{"formula": "Cu2Mn2Ga2Se5S", "sg": "#1", "xc": "PBEsol+DMFT", "remark": "not the ground state", "largest lasting moment of a d shell in the paramagnet [μB]": 4.759, "largest instantaneous moment of a d shell [μB]": 4.785}
{"formula": "MnAu3", "case": "(0001)-oriented slab, ~9 Å thick", "xc": "PBEsol+DMFT", "remark": "not the ground state", "largest lasting moment of a d shell in the paramagnet [μB]": 4.009, "largest instantaneous moment of a d shell [μB]": 4.073}
{"formula": "Ti3VFe4", "sg": "P4/mmm", "xc": "PBEsol+DMFT", "largest lasting moment of a d shell in the paramagnet [μB]": 0.393, "largest instantaneous moment of a d shell [μB]": 1.861, "mass enhancement of the quasiparticles": 1.478}
{"formula": "MnRh2Ga", "sg": "Fm-3m", "case": "(110) surface, 6.3 Å film", "xc": "PBEsol+DMFT", "largest lasting moment of a d shell in the paramagnet [μB]": 4.063, "largest instantaneous moment of a d shell [μB]": 4.148}
{"formula": "MoSSe", "sg": "#51", "case": "2D sheet, 1L nanosheet", "xc": "PBEsol+DMFT", "largest lasting moment of a d shell in the paramagnet [μB]": 0.000, "largest instantaneous moment of a d shell [μB]": 1.738}
{"formula": "WPt14Pd", "sg": "P4/mmm", "xc": "PBEsol+DMFT", "largest lasting moment of a d shell in the paramagnet [μB]": 0.065, "largest instantaneous moment of a d shell [μB]": 0.748}
{"formula": "L12 VPd3", "case": "Ge_Pd, 1 out of 24", "xc": "PBEsol+DMFT", "largest lasting moment of a d shell in the paramagnet [μB]": 2.141, "largest instantaneous moment of a d shell [μB]": 2.646}
{"formula": "HfIrCoAl", "sg": "#216", "xc": "PBEsol+DMFT", "largest lasting moment of a d shell in the paramagnet [μB]": 0.679, "largest instantaneous moment of a d shell [μB]": 1.503, "mass enhancement of the quasiparticles": 2.208}